First-principles data

Calculations on monoclinic Cd2BeTe3 in P21/c with HSE06 with spin-orbit coupling where it matters, at 300 K yield a hole density-of-states effective mass (HSE06) of 0.64 m₀. With DFT (r2SCAN), we obtain for orthorhombic LuY3Cu4Mg12S20 in Pmm2 a calculated Eg of 1.8 eV. Calculations on orthorhombic Ti3Ag2Al4 in Cmmm with DFT (r2SCAN) yield a density of 5.32 g/cm³, an energy above the convex hull of competing phases of 51 meV per atom, a cohesive energy of 4.10 eV/atom and a DOS at EF of 0.41 per eV per atom. With DFT (PBEsol), we obtain for interstitial He in rock-salt SrO in Fm-3m a binding energy of a single interstitial He atom of -1.17 eV, a ΔV_rel(He_i) of 5.1 Å³ and a change in total magnetic moment of the cell on adding one He atom of 0.00 μ_B. With r2SCAN+rVV10, we obtain for SrCdZn3Se5 in P213 a volume per atom of 25 Å³/atom. With DFT (r2SCAN), we obtain for triclinic SrLa8Zr7N16 in P-1 a density of 7.11 g/cm³, an energy above the convex hull of competing phases of 36 meV per atom, a cohesive energy of 6.35 eV/atom and a DOS at EF of 0.24 per eV per atom. Calculations on tetragonal Li2MgSnSe4 in I-42m with the study of doping limits (r2SCAN+rVV10, against HSE06's band edges) yield a p-type Fermi level limit above Ev of 0.89 eV, an EC − EF at the n-type doping limit of 0.59 eV and a minimum of the electron and hole doping limits of 0.59 eV. With DFT (r2SCAN), we obtain for hexagonal Rb2Si4O9 in P63/m a high-frequency dielectric constant ε∞ of 2.69, a lowest optical phonon frequency at Γ of 83 cm^-1 and an ω_max(Γ) with LO–TO splitting of 1207 cm^-1. Calculations on cubic Mg6TiO8 in Fm-3m with DFT (r2SCAN) yield a volume per atom of 10 Å³/atom. Calculations on tetragonal K2CuNbO3Te in P4/nmm with hybrid DFT (HSE06) yield a calculated Eg of 0.0 eV. With r2SCAN+rVV10, we obtain for tetragonal Nd5CdTe4 in I4/m (remark: 4f moments left out) a net spin moment of 0.0 Bohr magnetons per atom. With DFT (r2SCAN), we obtain for cubic LiCoAl2 in Fm-3m a density of 4.04 g/cm³, an energy above the convex hull of competing phases of 58 meV per atom, a cohesive energy of 3.68 eV/atom and a DOS at EF of 0.46 per eV per atom.